Simulation summary

tetragonal Cs2AlF5 (P4/mmm) was studied in PET-MAD-S 1.6+D3(BJ) (machine-learned potential), where its E_f equals -3.55 eV/atom.